Simulation summary

[r²SCAN] InGaZnO4 (amorphous, quench rate = 270 K/ps), O atom (bonded to 2 In and 2 Zn; 2.82 Å from the defect) at an O vacancy (charge +2; the missing O was bonded to 2 In and 1 Zn; nearest metals Zn at 2.0 Å, In at 2.0 Å, In at 2.6 Å, Ga at 3.1 Å and Ga at 3.2 Å) (remark: such values missed their lab check; a learned potential made the glass): ¹⁷O quadrupole coupling C_Q (eQV_zz/h) = 3.44 MHz, η (EFG) = 0.58